Calculated properties

At the DFT-r2SCAN level, Cr2Pd3Pt3 (#69) (alternating spin-up and spin-down (010) planes) (remark: doubtful: it includes the strain energy of another functional's geometry) shows an E − E(FM start) of 37.31 meV per Cr atom.
At the WC level, Ag2CrSe2F (#59) (NM calculation) (remark: doubtful: it includes the strain energy of another functional's geometry) shows an E − E(FM start) of 1228 meV per Cr atom.
According to vdW-DF2, Cr2ZrS4 (C2/m) (spins alternating (001) planes) (remark: doubtful: it includes the strain energy of another functional's geometry) has an E − E(FM start) of 37.09 meV per Cr atom.
According to PBEsol+U, Cr2TeO6 (#136) (NM calculation) (remark: doubtful: it includes the strain energy of another functional's geometry) has an E − E(FM start) of 2201 meV per Cr atom.
According to DFT-r2SCAN, BaSrCrNbO6 (#216) (alternating spin-up and spin-down (001) planes) (remark: doubtful) has an E − E(FM start) of -31.22 meV per Cr atom.
According to DFT-r2SCAN, Sr2CrNbO6 (#12) (NM calculation) (remark: doubtful: it includes the strain energy of another functional's geometry) has an E − E(FM start) of 2090 meV per Cr atom.
At the DFT-HSE06 level, Zr2Nb3CrN6 (#156) (alternating spin-up and spin-down (0001) planes) (remark: doubtful: it includes the strain energy of another functional's geometry) shows an E − E(FM start) of 17.90 meV per Cr atom.
At the DFT-PBEsol level, NaCrHfTe4 (Cm) (no spin) shows an E − E(FM start) of 736.7 meV per Cr atom.
According to DFT-HSE06, CsRbMgCrH6 (#156) (alternating spin-up and spin-down (10-10) planes) (remark: doubtful: it includes the strain energy of another functional's geometry) has an E − E(FM start) of -2.16 meV per Cr atom.
According to LDA+U, RbLi2CrO4 (I-42m) (spins alternating (110) planes) (remark: doubtful: it includes the strain energy of another functional's geometry) has an E − E(FM start) of -0.97 meV per Cr atom.
At the DFT-r2SCAN level, BaAgCrTe3 (#11) (NM calculation) shows an E − E(FM start) of 2465 meV per Cr atom.
At the GAM level, Cr5Al2CN2 (R-3m) (spins alternating (11-20) planes) (remark: doubtful: it includes the strain energy of another functional's geometry) shows an E − E(FM start) of -29.63 meV per Cr atom.
According to r²SCAN-L, CrZn3Se4 (#215) (NM calculation) (remark: doubtful: it includes the strain energy of another functional's geometry) has an E − E(FM start) of 1898 meV per Cr atom.
At the PBE0 level, LaCrCl2F4 (I4/mmm) (spins alternating (110) planes) (remark: doubtful: it includes the strain energy of another functional's geometry) shows an E − E(FM start) of -0.82 meV per Cr atom.
At the LDA+U level, CsK2Cr3Te6 (C2/m) (no spin) (remark: doubtful: it includes the strain energy of another functional's geometry) shows an E − E(FM start) of 2307 meV per Cr atom.
At the LDA+U level, CrHfF6 (#139) (NM calculation) shows an E − E(FM start) of 4799 meV per Cr atom.
At the DFT-HSE06 level, Sb2CrO2S3 (I4/mmm) (spins alternating (101) planes) (remark: doubtful: it includes the strain energy of another functional's geometry) shows an E − E(FM start) of 30.01 meV per Cr atom.
According to DFT (LDA), Rb2AgCrI6 (#164) (NM calculation) has an E − E(FM start) of 1526 meV per Cr atom.
At the DFT-r2SCAN level, CrPd8 (#139) (alternating spin-up and spin-down (101) planes) (remark: doubtful: it includes the strain energy of another functional's geometry) shows an E − E(FM start) of -43.35 meV per Cr atom.
According to DFT-HSE06, CrZn3 (#139) (NM calculation) (remark: doubtful: it includes the strain energy of another functional's geometry) has an E − E(FM start) of 1848 meV per Cr atom.
According to DFT-r2SCAN, RbMgCrCl6 (#149) (NM calculation) has an E − E(FM start) of 2976 meV per Cr atom.
According to DFT (LDA), CrPd4Au3 (#139) (NM calculation) (remark: doubtful: it includes the strain energy of another functional's geometry) has an E − E(FM start) of 735.6 meV per Cr atom.
According to SOGGA, CrPtF6 (P-1) (spins alternating (010) planes) (remark: doubtful: it includes the strain energy of another functional's geometry) has an E − E(FM start) of 14.48 meV per Cr atom.
According to WC, beta-CrPO4 (alternating spin-up and spin-down (110) planes) (remark: doubtful: it includes the strain energy of another functional's geometry) has an E − E(FM start) of -5.62 meV per Cr atom.
According to DFT (LDA), NbW4CrN6 (P-6m2) (no spin) (remark: doubtful: it includes the strain energy of another functional's geometry) has an E − E(FM start) of -367.4 meV per Cr atom.
At the DFT (LDA) level, Cr2Te2BrI (#25) (NM calculation) (remark: doubtful: it includes the strain energy of another functional's geometry) shows an E − E(FM start) of 827.8 meV per Cr atom.
At the revTPSS level, Cs2LiCrH6 (#164) (NM calculation) (remark: doubtful: it includes the strain energy of another functional's geometry) shows an E − E(FM start) of 2432 meV per Cr atom.
According to HSE12, CrIBr2 (#5) (alternating spin-up and spin-down (100) planes) (remark: doubtful: it includes the strain energy of another functional's geometry) has an E − E(FM start) of 13.83 meV per Cr atom.
At the DFT (LDA) level, CrPt5P (#123) (NM calculation) (remark: doubtful: it includes the strain energy of another functional's geometry) shows an E − E(FM start) of 647.9 meV per Cr atom.
At the r²SCAN+rVV10 level, PdCrSe4 (#10) (alternating spin-up and spin-down (100) planes) (remark: doubtful: it includes the strain energy of another functional's geometry) shows an E − E(FM start) of 14.33 meV per Cr atom.
According to DFT-HSE06, Sr2CrTaO6 (#127) (alternating spin-up and spin-down (100) planes) (remark: doubtful: it includes the strain energy of another functional's geometry) has an E − E(FM start) of -94.62 meV per Cr atom.
At the DFT (LDA) level, RaCrS2 (#129) (alternating spin-up and spin-down (110) planes) (remark: doubtful: it includes the strain energy of another functional's geometry) shows an E − E(FM start) of 114.5 meV per Cr atom.